[harmonic transition-state theory on RPBE//rev-vdW-DF2] cyclo[C(C)CHCHC(CC)CHCH]* + O* → cyclo[C(C)CCHC(CC)CHCH]* + OH* on Ru(0001) (remark: the barrier may be too low, as DFT didn't follow the whole path): log10 of the forward rate constant in s⁻¹ at 200 °C, per site at unit coverages = -7.1, log10 of the forward rate constant in s⁻¹ at 300 °C, per site at unit coverages = -3.5, log10 of the forward rate constant in s⁻¹ at 400 °C, per site at unit coverages = -0.9, log10 k_b (s⁻¹ per site, unit coverages) at 300 °C = 5.4